First-principles data

[r2SCAN] orthorhombic La3Rh2Si3 (Cmcm, orthorhombic): formation energy per atom = -0.90 eV per atom
[r2SCAN] tetragonal PuRhIrGe2 (I-4m2, tetragonal): Ir 5d PDOS per atom integrated over occupied states = 8.0, E_F-referenced center of mass of the occupied Ir 5d partial DOS = -3.34 eV, Ge 4s PDOS per atom integrated over occupied states = 1.2, E_F-referenced center of mass of the occupied Ge 4s partial DOS = -9.73 eV, Ge 4p PDOS per atom integrated over occupied states = 2.7, E_F-referenced center of mass of the occupied Ge 4p partial DOS = -4.08 eV